## Ta5B6 (Cmmm)
GGA-PBE results
formation energy from the elements: -0.80 eV atom⁻¹

## BN (P63/mmc)
r2SCAN meta-GGA results
volumetric mass density: 2.21 g/cm³
energy of cohesion: 6.87 eV atom⁻¹
measured: density = 2.27 g/cm³ (h-BN), cohesive energy = 6.6 eV per atom (hexagonal)

## PbTiO3 (Pm-3m)
DFT-LDA results
formation energy from the elements: -2.61 eV atom⁻¹
measured: PbTiO3 (macedonite, P4mm): formation enthalpy = -1198.7 kJ/mol (298.15 K)

## Re3B (C2/m)
r2SCAN meta-GGA results
shear elastic modulus: 147.6 GPa
modulus of elasticity in tension: 392 GPa

## WTlOCl4 (C2/m)
r2SCAN+U+rVV10 results
calculated E_g: 0.76 eV

## La3Pd4Zn4 (Immm)
r2SCAN meta-GGA results
volumetric mass density: 8.15 g/cm³
signed distance to the hull of all other phases (positive above): -11 meV atom⁻¹
energy of cohesion: 3.82 eV atom⁻¹
D(E_F): 0.49 per eV per atom

## NbRuNa2O6 (R-3)
r2SCAN meta-GGA results
largest atomic magnetic moment: 1.58 Bohr magnetons
saturation magnetization: 0.28 T

## Ni5RhIn3Sn3 (Pmm2)
r2SCAN meta-GGA results
volumetric mass density: 8.70 g/cm³
energy of cohesion: 4.06 eV atom⁻¹
D(E_F): 0.52 per eV per atom

## Ta2Na8S9 (P-1)
r2SCAN meta-GGA results
formation energy from the elements: -1.30 eV atom⁻¹

## FeTiBaAs2 (P3m1)
r2SCAN meta-GGA results
volumetric mass density: 5.48 g/cm³
signed distance to the hull of all other phases (positive above): 136 meV atom⁻¹
energy of cohesion: 4.25 eV atom⁻¹
D(E_F): 0.41 per eV per atom

## quaternary Heusler AlCrVZr
r2SCAN+rVV10 results
largest atomic magnetic moment: 3.30 Bohr magnetons
saturation magnetization: 0.00 T
energy of the lowest non-ferromagnetic order relative to the ferromagnetic state: -646 meV per magnetic atom

## KCo2F6 (Cm)
r2SCAN+U results
volumetric mass density: 3.60 g/cm³
signed distance to the hull of all other phases (positive above): 43 meV atom⁻¹

## MoOF3 (P42/mnm)
r2SCAN+rVV10 results
calculated E_g: 0.00 eV

## PtBa2 (P-3m1)
r2SCAN meta-GGA results
calculated E_g: 0.00 eV

## PdLa6I10 (P-1)
HSE06 hybrid DFT results
calculated lowest direct bandgap: 0.31 eV

## TiNaBr4 (P21/c)
r2SCAN+rVV10 results
remark: the magnetic order is undecided
largest atomic magnetic moment: 0.86 Bohr magnetons
saturation magnetization: 0.07 T
energy of the lowest non-ferromagnetic order relative to the ferromagnetic state: 0.0 meV per magnetic atom

## KTaI3Cl3 (R3m)
r2SCAN+rVV10 results
net magnetic moment μ: 0.00 μB/atom

## Si2H6ClF (Pc)
r2SCAN+D4 results
formation energy from the elements: -0.59 eV atom⁻¹

## VInI3 (R-3)
r2SCAN+rVV10 results
volumetric mass density: 4.94 g/cm³
energy of cohesion: 3.02 eV atom⁻¹

## Lu2CsF7 (Cmmm)
r2SCAN meta-GGA results
net magnetic moment μ: 0.00 μB/atom

## GaMg6LiO8 (P4/mmm)
HSE06 hybrid DFT results
formation energy from the elements: -2.58 eV atom⁻¹

## Cr2S3 (Pbcn)
GGA-PBE results
largest atomic magnetic moment: 2.70 Bohr magnetons
saturation magnetization: 0.85 T
energy of the lowest non-ferromagnetic order relative to the ferromagnetic state: 2 meV per magnetic atom
measured: Cr2S3 (β, R-3): ordered moment = 1.72 μB (for Cr, 4.2 K, Cr I site)

## KB2PO6 (P21)
r2SCAN meta-GGA results
volumetric mass density: 2.49 g/cm³
signed distance to the hull of all other phases (positive above): 8 meV atom⁻¹
energy of cohesion: 5.88 eV atom⁻¹

## CrNaK2As2 (Ibam)
r2SCAN meta-GGA results
mean atomic volume: 27.2 Å3/atom

## Cs2KScBr6 (P21/c)
r2SCAN+rVV10 results
mean atomic volume: 36.6 Å3/atom

## Ta2FeSe6 (P63/mcm)
HSE06 hybrid DFT results
calculated E_g: 1.55 eV

## KBaRuO4 (I4mm)
r2SCAN meta-GGA results
mean atomic volume: 14.7 Å3/atom

## TaLi3Se4 (P-43m), start: r²SCAN
G0W0 from r2SCAN results
smallest vertical quasi-particle gap at the G₀W₀ level with an r²SCAN reference: 4.96 eV
direct QP gap minus fundamental QP gap (G_0W_0 from r2SCAN): 0.33 eV

## BeAl2O4 (Pnma)
PBE0 results
formation energy from the elements: -3.10 eV atom⁻¹
measured: formation enthalpy = -2299 kJ/mol (orthorhombic)

## MoCrLi2S4 (P2/m)
r2SCAN meta-GGA results
largest atomic magnetic moment: 2.69 Bohr magnetons
saturation magnetization: 0.00 T

## Al4IrNdSi2 (P4/mmm), no spin
GGA-PBE results
volumetric mass density: 5.69 g/cm³
D(E_F): 0.27 per eV per atom

## Mn5C2 (C2/c)
r2SCAN meta-GGA results
largest atomic magnetic moment: 3.01 Bohr magnetons
saturation magnetization: 0.20 T
abs(P(E_F)): 13 %
energy of the lowest non-ferromagnetic order relative to the ferromagnetic state: -97 meV per magnetic atom